Simulation summary

CuAgGa2O4 [No. 156], 2:2 superlattice
functional: DFT-LDA
V/N: 12.1 A^3/atom

InScSTe2, sheet
functional: r2SCAN meta-GGA
remark: doubtful: it includes the strain energy of another functional's geometry
ΔEf: -1.05 eV per atom

W2VCrN4 [No. 25], 2:2 superlattice
functional: PET-OMat-S (machine-learned potential)
ΔEf: -0.54 eV per atom

Ag2InGaSe4 [P2221], 2 + 2 superlattice
functional: DFT (PBEsol)
ΔEf: -0.39 eV per atom